| Compound | Space group | Theory | a [angstrom] | Cell parameter along the b axis [angstrom] | c-axis lattice parameter [angstrom] |
|---|---|---|---|---|---|
| CaIrGa4 | Pmma | r2SCAN meta-GGA | 7.868 | 4.011 | 6.944 |